First-principles data

compound  symmetry  theory  V/N [Å³ per atom]
CuGePS  R3m  PET-OMAD-S (machine-learned potential)  18.4